Simulation summary

Compound & Symmetry & System & Method & Computed HOMO-LUMO gap [eV] \\
\hline
Cd4Hg3S6Se & P1 & Te substituting for S (site 6 of 6), 1 in 12 & PBEsol & 0.085 \\